Computed values

DFT (r2SCAN) gives Mn2GaBi (P4/nmm, No. 129) a computed E_gap of 0.00 eV. hybrid DFT (HSE06) predicts that CaI2 (P42/mnm, No. 136) has a computed E_gap of 4.46 eV. Experiment gives CaI2 (P-3m1) a band gap of 6.0 eV. DD-RSH-CAM with spin-orbit coupling predicts that BaRe2O7 (C2/c, No. 15) has a computed E_gap of 1.79 eV. hybrid DFT (HSE06) predicts that (NO2)2Zr4(NO3)(PO4)2(OH)F10 (P1, No. 1) has a computed E_gap of 4.18 eV. hybrid DFT (HSE06) gives MnGa(AsO4)2 (C2/c, No. 15) a computed E_gap of 4.50 eV. DFT (r2SCAN) gives CuTi4N3 (P63/mmc) a computed E_gap of 0.00 eV. r²SCAN+rVV10 gives Mg5Te4S (R3m, No. 160) a computed E_gap of 2.41 eV. r²SCAN+U+rVV10 predicts that Cu9Si12CO32F6 (P-1, No. 2) has a computed E_gap of 2.32 eV.